Relaxed structures from a DFT study of interstitial H near the interface of orthorhombic HfO2(100) on amorphous Al2O3

They can include metastable forms and reference structures, such as a clean host or a free molecule. Learned potentials proposed many of the starting structures, and made any amorphous part.

A periodic cell (Al54HHf50O181, net moment 1 μB), relaxed in r2SCAN:
286
Lattice="11.2608 0 0 0.0512 11.2991 0 0 0 24.4026" pbc="T T T"
O 7.089 3.957 0.027
O 6.176 1.592 0.083
O 3.611 8.161 0.104
O 7.467 8.7 0.124
O 4.498 10.739 0.089
O 1.387 3.417 0.152
O 4.669 4.473 0.225
O 8.585 6.114 0.15
O 10.052 10.062 0.363
O 8.956 2.185 0.495
O 11.087 6.469 0.522
O 1.824 10.966 0.529
Hf 6.408 11.06 0.933
Hf 4.129 6.377 1.046
Hf 1.901 1.675 1.119
Hf 8.827 4.249 1.129
Hf 11.06 8.342 1.208
Hf 1.068 5.074 1.407
Hf 9.844 0.629 1.541
Hf 5.52 3.033 1.45
Hf 7.518 7.201 1.496
Hf 3.251 9.702 1.456
O 3.766 1.801 1.81
O 8.153 10.9 1.964
O 10.599 4.028 2.065
O 1.546 8.549 2.058
O 5.905 6.143 2.214
O 9.428 7.905 2.397
O 0.437 1.145 2.482
O 7.302 3.403 2.541
O 2.808 5.624 2.51
O 5.098 10.174 2.454
O 6.053 1.202 2.673
O 3.865 7.961 2.709
O 1.634 3.381 2.752
O 8.343 5.649 2.77
O 10.563 10.222 2.826
O 0.403 6.348 3.122
O 7.095 8.503 3.119
O 2.664 10.869 3.14
O 9.378 1.749 3.222
O 4.883 3.914 3.226
Hf 4.343 0.636 3.703
Hf 8.792 9.625 3.682
Hf 11.115 2.885 3.757
Hf 6.582 5.107 3.84
Hf 2.122 7.399 3.767
Hf 7.532 1.83 4.061
Hf 3.065 4.068 4.096
Hf 9.852 6.34 4.059
Hf 5.317 8.618 4.077
Hf 0.817 10.852 4.089
O 3.157 1.997 4.61
O 0.944 8.807 4.636
O 7.692 11.056 4.616
O 9.958 4.303 4.653
O 5.427 6.567 4.686
O 0.147 1.287 5.112
O 2.404 5.812 5.11
O 9.18 8.079 5.066
O 4.673 10.361 5.103
O 6.907 3.53 5.174
O 5.774 1.295 5.331
O 3.543 8.088 5.35
O 1.297 3.536 5.366
O 8.057 5.808 5.35
O 10.321 10.33 5.395
O 8.784 2.014 5.829
O 4.307 4.27 5.84
O 11.06 6.541 5.814
O 6.577 8.816 5.812
O 2.067 11.037 5.839
Hf 1.939 1.782 6.376
Hf 8.706 4.069 6.387
Hf 4.209 6.335 6.38
Hf 10.962 8.597 6.371
Hf 6.481 10.861 6.363
Hf 9.935 0.607 6.705
Hf 5.474 2.856 6.727
Hf 0.954 5.116 6.702
Hf 7.734 7.39 6.693
Hf 3.253 9.653 6.723
O 6.05 6.215 7.239
O 3.769 1.678 7.265
O 10.523 3.949 7.285
O 1.528 8.525 7.271
O 8.281 10.747 7.286
O 0.466 1.097 7.716
O 2.732 5.628 7.688
O 9.501 7.918 7.736
O 7.252 3.394 7.766
O 5.054 10.152 7.779
O 6.134 1.133 7.992
O 1.592 3.354 7.995
O 8.423 5.638 7.953
O 3.898 7.903 7.965
O 10.618 10.145 7.993
O 0.39 6.244 8.443
O 9.368 1.726 8.478
O 4.895 3.943 8.47
O 7.16 8.448 8.458
O 2.701 10.726 8.493
Hf 4.383 0.566 9.015
Hf 11.062 2.833 9.017
Hf 6.605 5.129 8.981
Hf 2.123 7.351 8.972
Hf 8.823 9.674 9.044
Hf 3.075 3.989 9.311
Hf 9.848 6.358 9.321
Hf 0.832 10.766 9.273
Hf 7.563 1.845 9.412
Hf 5.371 8.53 9.386
O 5.33 6.467 9.809
O 3.143 1.922 9.854
O 0.937 8.748 9.892
O 7.68 11.116 9.943
O 10.01 4.324 9.969
O 2.413 5.72 10.209
O 0.181 1.18 10.283
O 6.928 3.583 10.38
O 9.276 8.089 10.381
O 8.021 5.865 10.508
O 4.725 10.296 10.482
O 3.513 8.015 10.629
O 10.267 10.379 10.588
O 5.702 1.347 10.666
O 1.278 3.454 10.665
O 6.747 8.857 10.995
O 8.848 2.023 11.144
O 4.196 4.157 11.136
O 11.052 6.57 11.178
O 2.092 10.866 11.17
Hf 1.895 1.552 11.47
Hf 8.599 4.152 11.624
Hf 4.067 6.211 11.582
Hf 11.028 8.71 11.611
Hf 6.487 10.837 11.669
Hf 0.79 5.013 11.867
Hf 7.886 7.409 11.924
Hf 9.992 0.613 12.125
Hf 3.384 9.499 12.077
Hf 5.357 2.812 12.175
O 5.894 6.852 12.287
H 5.757 5.11 12.503
O 10.396 4.072 12.648
O 3.422 1.964 12.692
O 2.352 5.888 12.695
O 8.395 10.644 12.651
O 1.499 8.494 12.751
O 0.43 1.621 12.887
O 7.177 3.321 12.95
O 8.287 5.692 13.062
O 9.659 8.06 13.089
O 11.065 10.307 13.07
O 6.073 0.936 13.158
O 5.202 9.762 13.157
O 3.812 7.664 13.383
O 7.375 8.228 13.806
O 9.448 1.892 13.924
Al 10.96 2.931 13.93
O 1.377 3.854 13.866
Al 5.612 7.796 13.86
O 2.86 10.412 13.859
Al 2.109 7.133 14.007
Al 8.65 9.495 14.037
Al 2.893 2.859 14.129
O 4.421 3.753 14.113
Al 1.191 9.891 14.156
Al 7.962 2.695 14.361
O 0.322 6.338 14.425
Al 7.675 5.72 14.719
Al 10.158 7.339 14.703
Al 6.367 0.359 14.785
O 5.921 6.064 14.755
Al 4.196 9.938 14.976
Al 4.472 5.143 15.161
O 7.747 10.533 15.217
O 2.761 5.795 15.317
O 1.583 8.399 15.252
O 8.099 4.126 15.401
Al 0.983 4.936 15.369
O 10.002 9.033 15.36
O 6.969 1.827 15.469
O 2.329 2.099 15.512
O 5.233 8.501 15.46
O 10.793 3.832 15.573
O 0.765 10.955 15.593
O 8.904 6.588 15.704
O 4.994 0.012 15.769
Al 1.645 0.909 16.484
O 3.213 9.943 16.492
Al 10.968 9.945 16.552
Al 9.367 3.967 16.652
O 4.434 4.864 16.917
Al 2.208 8.628 16.91
Al 8.166 10.277 16.913
Al 6.083 8.12 16.965
Al 7.292 1.993 17.163
O 1.168 5.231 17.192
O 9.04 2.318 17.276
O 7.821 8.604 17.285
Al 2.923 5.659 17.437
O 6.627 6.436 17.392
O 9.764 10.862 17.414
Al 4.329 10.989 17.459
Al 8.532 6.873 17.625
O 7.245 0.301 17.717
O 0.455 1.389 17.727
O 3.103 7.38 17.727
O 2.792 0.683 17.832
O 0.726 9.171 17.78
O 6.412 3.205 17.917
Al 5.915 4.848 17.888
O 5.325 9.406 17.882
O 8.972 5.074 17.968
Al 10.056 1.183 18.223
O 10.293 7.165 18.215
Al 0.219 5.862 18.559
O 5.029 0.274 19.009
Al 1.637 1.124 19.141
O 3.107 5.361 19.264
Al 0.044 8.344 19.27
Al 6.878 0.121 19.436
O 1.219 7.012 19.452
O 5.822 4.956 19.65
Al 4.985 9.249 19.574
O 1.667 2.879 19.704
O 7.952 6.811 19.696
Al 3.057 7.253 19.722
O 10.159 2.149 19.758
O 10.815 4.769 19.768
O 4.976 7.502 19.834
O 3.205 9.212 19.805
Al 9.004 5.152 19.938
O 0.525 11.174 19.941
O 8.761 0.209 19.95
O 9.783 8.898 20.112
Al 3.046 3.902 20.207
O 6.781 1.635 20.346
O 4.431 2.844 20.282
O 8.079 3.719 20.295
Al 6.277 6.472 20.318
O 6.43 9.987 20.331
Al 4.421 1.097 20.429
Al 0.088 3.233 20.394
Al 6.241 3.387 20.427
O 2.736 0.592 20.5
Al 8.567 2.002 20.612
Al 10.217 10.578 20.637
Al 2.046 10.241 20.724
O 0.817 8.94 20.952
Al 8.867 7.697 21.122
O 9.272 5.995 21.558
O 3.026 7.176 21.774
O 4.991 0.32 21.945
O 2.525 4.303 21.908
O 7.715 8.706 22.035
O 0.223 2.774 22.098
O 6.383 6.257 22.055
Al 6.316 10.279 22.081
O 6.178 3.52 22.248
O 8.702 2.074 22.382
O 0.467 6.34 22.421
Al 0.284 8.098 22.386
O 2.766 10.096 22.401
O 10.259 10.573 22.387
O 5.273 8.89 22.527
Al 2.131 5.903 22.621
Al 3.574 8.548 22.782
Al 1.798 2.995 22.89
O 9.835 7.989 22.885
Al 3.644 0.163 23.099
Al 6.554 7.774 23.097
Al 7.235 2.49 23.347
Al 10.018 6.004 23.279
O 2.738 1.623 23.392
Al 10.149 2.48 23.399
Al 6.016 4.976 23.375
Al 8.819 9.578 23.387
O 7.416 10.868 23.369
O 10.002 4.231 23.764
O 0.829 8.921 23.81
Al 0.276 10.668 23.787
O 11.127 1.123 24.21
O 2.42 5.839 24.349
O 5.885 6.675 24.31

A periodic cell (Al54HHf50O181, charge +1), relaxed in HSE06:
286
Lattice="11.2608 0 0 0.0512 11.2991 0 0 0 24.4026" pbc="T T T"
O 7.1 3.951 0.025
O 6.196 1.588 0.087
O 3.616 8.154 0.106
O 7.469 8.7 0.124
O 4.5 10.739 0.088
O 1.392 3.404 0.159
O 4.689 4.479 0.234
O 8.595 6.108 0.156
O 10.051 10.056 0.366
O 8.98 2.19 0.499
O 11.098 6.467 0.527
O 1.827 10.958 0.523
Hf 6.417 11.051 0.918
Hf 4.142 6.37 1.045
Hf 1.916 1.66 1.11
Hf 8.841 4.243 1.123
Hf 11.07 8.337 1.203
Hf 5.534 3.027 1.449
Hf 1.077 5.07 1.404
Hf 9.857 0.627 1.535
Hf 7.531 7.202 1.491
Hf 3.255 9.698 1.451
O 3.777 1.804 1.82
O 8.159 10.913 1.969
O 10.611 4.041 2.073
O 1.549 8.561 2.068
O 5.913 6.174 2.228
O 9.442 7.909 2.405
O 0.447 1.152 2.477
O 7.309 3.41 2.536
O 2.813 5.634 2.511
O 5.102 10.18 2.452
O 6.061 1.209 2.679
O 3.868 7.971 2.719
O 1.647 3.389 2.761
O 8.354 5.654 2.773
O 10.569 10.234 2.832
O 0.417 6.363 3.124
O 7.109 8.517 3.114
O 2.674 10.885 3.132
O 9.396 1.762 3.214
O 4.897 3.933 3.218
Hf 4.352 0.636 3.692
Hf 11.131 2.885 3.745
Hf 8.797 9.627 3.67
Hf 6.594 5.11 3.831
Hf 2.13 7.399 3.763
Hf 7.551 1.831 4.046
Hf 3.082 4.073 4.091
Hf 9.866 6.35 4.053
Hf 5.331 8.619 4.07
Hf 0.829 10.854 4.083
O 3.198 2.014 4.629
O 7.723 11.066 4.628
O 9.996 4.319 4.657
O 5.464 6.583 4.706
O 0.977 8.821 4.655
O 0.184 1.294 5.109
O 2.437 5.818 5.114
O 9.208 8.089 5.074
O 4.7 10.364 5.104
O 6.939 3.529 5.155
O 5.802 1.296 5.341
O 1.327 3.546 5.38
O 8.081 5.814 5.351
O 3.57 8.093 5.365
O 10.356 10.339 5.405
O 8.829 2.027 5.813
O 4.344 4.29 5.837
O 11.091 6.554 5.819
O 6.612 8.833 5.805
O 2.102 11.056 5.836
Hf 1.96 1.793 6.371
Hf 8.754 4.065 6.352
Hf 4.235 6.338 6.376
Hf 10.986 8.602 6.368
Hf 6.515 10.864 6.352
Hf 9.967 0.618 6.698
Hf 5.487 2.856 6.706
Hf 0.984 5.128 6.706
Hf 7.755 7.4 6.685
Hf 3.263 9.664 6.713
O 3.779 1.718 7.3
O 10.56 3.961 7.299
O 6.077 6.24 7.27
O 1.556 8.546 7.293
O 8.307 10.794 7.306
O 0.486 1.121 7.715
O 7.27 3.396 7.711
O 2.752 5.655 7.692
O 9.515 7.93 7.748
O 5.065 10.177 7.78
O 8.481 5.627 7.937
O 6.139 1.149 8.006
O 1.637 3.378 8.028
O 3.935 7.909 7.992
O 10.645 10.157 7.993
O 7.178 8.504 8.435
O 9.399 1.755 8.479
O 4.926 3.982 8.474
O 0.418 6.262 8.457
O 2.721 10.759 8.494
Hf 6.708 5.064 8.905
Hf 4.387 0.601 9.018
Hf 11.095 2.849 9.013
Hf 2.144 7.361 8.972
Hf 8.855 9.675 9.034
Hf 3.123 3.989 9.341
Hf 9.877 6.368 9.337
Hf 5.384 8.647 9.335
Hf 0.852 10.768 9.277
Hf 7.602 1.799 9.401
O 5.476 6.511 9.845
O 3.209 1.965 9.941
O 0.967 8.76 9.92
O 10.079 4.348 10.03
O 7.692 11.09 9.963
O 2.49 5.727 10.212
O 0.217 1.194 10.269
O 7.027 3.562 10.292
O 9.281 8.097 10.397
O 8.029 5.864 10.491
O 4.734 10.318 10.467
O 3.56 8.006 10.635
O 10.29 10.389 10.593
O 5.732 1.335 10.696
O 1.314 3.468 10.694
H 5.893 6.613 10.757
O 6.733 8.827 10.983
O 8.853 2.008 11.157
O 4.336 4.227 11.232
O 11.053 6.586 11.183
O 2.113 10.885 11.176
Hf 1.867 1.559 11.497
Hf 8.561 4.13 11.618
Hf 11.029 8.717 11.626
Hf 3.921 6.219 11.686
Hf 6.491 10.795 11.683
Hf 0.682 4.971 11.886
Hf 7.902 7.403 11.944
Hf 3.361 9.492 12.077
Hf 9.967 0.598 12.152
Hf 5.283 2.701 12.218
O 5.858 6.761 12.237
O 10.335 4.059 12.689
O 2.232 5.885 12.716
O 8.391 10.616 12.668
O 3.378 1.948 12.759
O 1.498 8.49 12.764
O 0.389 1.622 12.898
O 7.077 3.344 12.932
O 8.265 5.679 13.05
O 9.649 8.053 13.104
O 5.176 9.702 13.112
O 11.071 10.301 13.077
O 6.05 0.879 13.187
O 3.779 7.596 13.396
Al 5.589 7.762 13.825
O 7.347 8.213 13.779
O 9.388 1.892 13.914
O 1.321 3.847 13.873
O 2.862 10.38 13.873
Al 10.91 2.917 13.962
O 4.369 3.785 14.103
Al 2.05 7.116 14.051
Al 8.627 9.473 14.059
Al 2.846 2.887 14.171
Al 1.186 9.885 14.177
Al 7.898 2.701 14.339
O 0.283 6.333 14.471
Al 7.647 5.709 14.71
O 5.895 6.053 14.727
Al 10.13 7.338 14.733
Al 6.351 0.335 14.824
Al 4.174 9.904 15.004
Al 4.443 5.155 15.173
O 7.722 10.505 15.23
O 2.722 5.782 15.32
O 1.553 8.397 15.269
O 8.074 4.115 15.387
Al 0.943 4.919 15.396
O 5.225 8.479 15.439
O 9.98 9.034 15.366
O 6.941 1.82 15.469
O 2.276 2.137 15.553
O 10.758 3.811 15.591
O 0.757 10.955 15.602
O 8.862 6.586 15.698
O 5.016 11.286 15.777
Al 1.611 0.921 16.507
O 3.197 9.912 16.51
Al 10.952 9.947 16.559
Al 9.327 3.945 16.661
O 4.41 4.871 16.921
Al 2.179 8.612 16.933
Al 8.149 10.259 16.927
Al 6.066 8.108 16.959
Al 7.272 1.984 17.166
O 1.146 5.214 17.205
O 9.014 2.301 17.296
O 7.8 8.588 17.287
O 6.603 6.426 17.388
O 9.741 10.851 17.411
Al 2.895 5.643 17.462
Al 4.301 10.97 17.472
Al 8.505 6.858 17.636
O 7.221 0.289 17.711
O 3.078 7.363 17.734
O 2.765 0.667 17.835
O 0.42 1.363 17.753
O 0.697 9.159 17.784
O 6.39 3.205 17.897
Al 5.892 4.843 17.892
O 5.31 9.391 17.88
O 8.95 5.065 17.965
O 10.27 7.15 18.222
Al 10.018 1.157 18.263
Al 0.196 5.853 18.567
O 5.011 0.263 19.009
Al 1.613 1.109 19.155
O 3.089 5.348 19.277
Al 11.285 8.33 19.275
Al 6.858 0.118 19.431
O 1.201 7.003 19.45
Al 4.977 9.232 19.575
O 1.658 2.865 19.714
O 5.806 4.942 19.653
O 7.937 6.795 19.699
Al 3.041 7.244 19.73
O 10.15 2.153 19.776
O 10.797 4.759 19.77
O 4.963 7.488 19.838
O 3.197 9.197 19.806
O 8.773 0.216 19.914
Al 8.991 5.145 19.94
O 0.514 11.159 19.955
O 9.77 8.888 20.118
Al 3.037 3.887 20.218
O 6.779 1.627 20.344
O 4.421 2.83 20.294
O 8.062 3.715 20.298
Al 6.263 6.457 20.323
O 6.42 9.984 20.329
Al 4.402 1.083 20.43
Al 0.082 3.231 20.402
Al 6.229 3.378 20.436
O 2.722 0.576 20.503
Al 8.559 2.005 20.615
Al 10.209 10.564 20.64
Al 2.038 10.224 20.725
O 0.804 8.929 20.951
Al 8.857 7.685 21.123
O 9.267 5.991 21.556
O 3.013 7.169 21.778
O 4.979 0.308 21.942
O 2.513 4.294 21.913
O 7.709 8.698 22.034
O 0.219 2.771 22.105
O 6.376 6.253 22.059
Al 6.303 10.27 22.079
O 6.174 3.518 22.254
O 8.697 2.071 22.386
O 0.463 6.337 22.429
Al 0.274 8.091 22.386
O 2.76 10.082 22.401
O 10.242 10.558 22.389
O 5.268 8.879 22.528
Al 2.125 5.895 22.625
Al 3.57 8.537 22.782
Al 1.792 2.986 22.895
O 9.828 7.98 22.887
Al 3.634 0.149 23.097
Al 6.553 7.77 23.096
Al 7.232 2.493 23.339
Al 10.018 6.001 23.275
O 2.735 1.615 23.396
Al 10.15 2.478 23.399
Al 6.028 4.974 23.38
Al 8.815 9.568 23.381
O 7.404 10.854 23.365
O 10.007 4.23 23.765
O 0.821 8.918 23.808
Al 0.266 10.658 23.78
O 11.128 1.11 24.203
O 2.432 5.826 24.349
O 5.904 6.67 24.318

A periodic cell (Al54HHf50O181, charge +1), relaxed in HSE06:
286
Lattice="11.2608 0 0 0.0512 11.2991 0 0 0 24.4026" pbc="T T T"
O 6.188 1.585 0.098
O 7.086 3.955 0.058
O 3.608 8.152 0.103
O 7.465 8.69 0.114
O 4.49 10.731 0.086
O 1.385 3.401 0.165
O 4.675 4.475 0.232
O 8.587 6.105 0.159
O 10.039 10.056 0.361
O 8.931 2.184 0.47
O 11.087 6.465 0.524
O 1.814 10.959 0.521
Hf 6.4 11.054 0.927
Hf 4.132 6.368 1.043
Hf 1.903 1.658 1.119
Hf 8.829 4.25 1.132
Hf 11.055 8.336 1.202
Hf 1.067 5.069 1.407
Hf 9.837 0.628 1.535
Hf 5.523 3.028 1.454
Hf 7.519 7.204 1.491
Hf 3.242 9.697 1.451
O 3.765 1.805 1.821
O 8.146 10.908 1.963
O 10.598 4.033 2.07
O 1.536 8.559 2.061
O 5.901 6.171 2.225
O 9.427 7.913 2.402
O 0.429 1.155 2.479
O 2.801 5.636 2.511
O 5.085 10.184 2.455
O 7.296 3.412 2.554
O 6.049 1.21 2.681
O 3.855 7.973 2.714
O 1.629 3.393 2.763
O 8.338 5.657 2.774
O 10.553 10.241 2.822
O 0.4 6.36 3.12
O 7.092 8.518 3.113
O 2.658 10.888 3.127
O 9.374 1.763 3.208
O 4.882 3.934 3.222
Hf 4.337 0.641 3.694
Hf 8.783 9.632 3.671
Hf 11.109 2.891 3.751
Hf 6.575 5.116 3.835
Hf 2.115 7.402 3.759
Hf 7.531 1.841 4.057
Hf 3.065 4.076 4.094
Hf 9.848 6.351 4.056
Hf 5.315 8.623 4.072
Hf 0.813 10.86 4.079
O 3.17 2.014 4.621
O 0.952 8.822 4.64
O 7.699 11.07 4.622
O 9.966 4.32 4.66
O 5.436 6.586 4.698
O 0.158 1.297 5.109
O 2.412 5.823 5.112
O 9.185 8.092 5.069
O 4.682 10.37 5.106
O 6.914 3.544 5.176
O 5.781 1.308 5.335
O 1.303 3.548 5.375
O 8.063 5.823 5.357
O 3.545 8.101 5.353
O 10.332 10.344 5.387
O 8.798 2.037 5.819
O 4.315 4.292 5.84
O 11.069 6.56 5.811
O 6.582 8.832 5.815
O 2.077 11.056 5.834
Hf 1.943 1.793 6.366
Hf 8.714 4.083 6.377
Hf 4.209 6.349 6.375
Hf 10.965 8.607 6.352
Hf 6.489 10.871 6.353
Hf 9.945 0.624 6.686
Hf 5.476 2.874 6.715
Hf 0.959 5.132 6.698
Hf 7.729 7.401 6.695
Hf 3.252 9.664 6.717
O 3.768 1.71 7.281
O 10.532 3.977 7.291
O 6.049 6.244 7.252
O 1.527 8.552 7.281
O 8.294 10.772 7.281
O 0.468 1.123 7.714
O 2.728 5.656 7.691
O 9.499 7.94 7.741
O 7.248 3.418 7.754
O 5.049 10.18 7.789
O 6.137 1.154 7.982
O 1.609 3.383 8.011
O 8.418 5.66 7.963
O 3.893 7.929 7.971
O 10.632 10.164 7.971
O 0.387 6.265 8.447
O 9.384 1.761 8.462
O 4.899 3.975 8.477
O 7.162 8.485 8.477
O 2.702 10.756 8.501
Hf 4.377 0.599 8.992
Hf 11.071 2.857 9.002
Hf 6.602 5.15 8.982
Hf 2.11 7.366 8.961
Hf 8.857 9.671 9.006
Hf 3.087 4.011 9.324
Hf 9.844 6.364 9.331
Hf 0.826 10.771 9.264
Hf 7.579 1.882 9.364
Hf 5.362 8.575 9.373
O 5.368 6.537 9.825
O 3.178 1.964 9.89
O 0.924 8.762 9.905
O 7.706 11.125 9.906
O 10.02 4.336 9.977
O 2.439 5.738 10.209
O 0.188 1.196 10.276
O 6.978 3.597 10.347
O 9.235 8.097 10.393
O 8.028 5.859 10.517
O 4.724 10.357 10.526
O 5.73 1.379 10.63
O 3.511 8.064 10.62
O 10.275 10.381 10.574
O 1.302 3.481 10.682
O 8.823 2.012 11.149
O 6.646 8.877 11.072
O 4.315 4.237 11.195
O 11.05 6.587 11.19
O 2.083 10.878 11.182
Hf 1.878 1.579 11.459
Hf 8.603 4.147 11.626
Hf 4.085 6.269 11.564
Hf 10.997 8.706 11.612
Hf 6.567 10.924 11.577
Hf 0.802 5.035 11.888
Hf 7.8 7.377 11.914
Hf 3.355 9.541 12.046
Hf 9.997 0.615 12.124
Hf 5.342 2.772 12.172
O 5.895 6.619 12.376
O 10.409 4.074 12.636
O 8.401 10.635 12.64
O 3.42 1.93 12.687
O 2.378 5.924 12.693
O 1.518 8.505 12.738
O 0.429 1.617 12.89
O 7.106 3.433 12.961
O 6.172 1.004 13.12
O 8.337 5.712 13.085
O 9.559 8.065 13.086
O 11.071 10.287 13.065
O 5.329 9.975 13.303
O 3.879 7.72 13.359
H 6.094 9.332 13.416
O 7.2 8.299 13.742
O 1.381 3.859 13.839
O 9.423 1.891 13.86
Al 10.948 2.933 13.92
O 2.916 10.354 13.874
Al 2.134 7.132 14.007
Al 5.592 7.426 13.989
Al 8.634 9.472 14.023
Al 2.862 2.819 14.121
O 4.403 3.687 14.113
Al 1.211 9.864 14.153
Al 7.9 2.622 14.299
O 0.311 6.335 14.412
Al 6.318 0.299 14.742
Al 7.715 5.56 14.721
Al 10.107 7.292 14.674
O 5.942 5.87 14.844
Al 4.185 9.842 15.056
Al 4.435 5.005 15.229
O 1.627 8.375 15.245
O 7.715 10.482 15.198
O 2.775 5.767 15.296
O 9.991 8.986 15.334
O 6.953 1.754 15.443
O 8.152 4.005 15.39
Al 0.987 4.93 15.361
O 2.265 2.073 15.492
O 5.212 8.366 15.478
O 10.815 3.799 15.566
O 0.772 10.908 15.588
O 8.851 6.553 15.679
O 5.031 11.249 15.781
Al 1.605 0.89 16.493
O 3.212 9.889 16.545
Al 10.952 9.902 16.533
Al 9.394 3.872 16.668
Al 2.192 8.58 16.933
Al 8.14 10.231 16.899
O 4.385 4.794 16.974
Al 6.068 8.07 17.017
Al 7.299 1.946 17.13
O 1.163 5.223 17.184
O 9.044 2.242 17.299
O 7.802 8.554 17.272
O 6.604 6.389 17.429
O 9.742 10.801 17.386
Al 2.903 5.626 17.503
Al 4.316 10.977 17.477
Al 8.519 6.821 17.622
O 7.228 0.259 17.699
O 0.417 1.325 17.745
O 3.105 7.344 17.743
O 2.775 0.675 17.818
O 6.426 3.182 17.843
O 0.703 9.126 17.763
Al 5.898 4.799 17.911
O 9.006 5.031 17.943
O 5.327 9.386 17.897
O 10.27 7.141 18.211
Al 10.019 1.09 18.291
Al 0.193 5.843 18.549
O 5.022 0.28 19.003
Al 1.618 1.099 19.14
O 3.093 5.341 19.307
Al 11.286 8.316 19.265
Al 6.862 0.115 19.416
O 1.205 6.992 19.434
Al 4.99 9.21 19.59
O 1.675 2.855 19.708
O 5.814 4.9 19.669
O 7.952 6.763 19.697
Al 3.045 7.233 19.748
O 10.174 2.148 19.775
O 10.818 4.756 19.774
O 4.982 7.466 19.838
O 3.211 9.18 19.819
O 8.811 0.212 19.869
Al 9.011 5.131 19.946
O 0.518 11.139 19.938
O 9.773 8.87 20.116
Al 3.05 3.873 20.235
O 6.807 1.613 20.345
O 4.435 2.816 20.326
O 8.076 3.707 20.298
Al 6.276 6.424 20.32
O 6.426 9.99 20.33
Al 4.4 1.07 20.432
Al 0.101 3.226 20.402
O 2.722 0.56 20.488
Al 6.249 3.356 20.486
Al 8.583 2.001 20.607
Al 10.221 10.544 20.636
Al 2.04 10.211 20.721
O 0.805 8.917 20.945
Al 8.861 7.67 21.127
O 9.275 5.978 21.563
O 3.015 7.163 21.777
O 4.971 0.3 21.942
O 2.52 4.29 21.923
O 7.706 8.686 22.026
O 0.23 2.774 22.107
O 6.378 6.234 22.059
Al 6.298 10.271 22.081
O 6.212 3.495 22.287
O 8.718 2.059 22.375
O 0.464 6.336 22.429
Al 0.27 8.089 22.386
O 2.755 10.078 22.4
O 10.243 10.553 22.382
O 5.266 8.872 22.516
Al 2.123 5.892 22.628
Al 3.568 8.535 22.781
Al 1.797 2.987 22.906
O 9.824 7.975 22.886
Al 3.627 0.146 23.099
Al 6.549 7.76 23.088
Al 10.018 5.997 23.282
O 2.73 1.61 23.399
Al 7.287 2.476 23.394
Al 10.156 2.48 23.392
Al 6.027 4.962 23.39
Al 8.805 9.562 23.38
O 7.401 10.851 23.365
O 10 4.225 23.772
O 0.812 8.918 23.808
Al 0.256 10.659 23.783
O 11.111 1.113 24.211
O 5.893 6.667 24.314
O 2.421 5.824 24.352
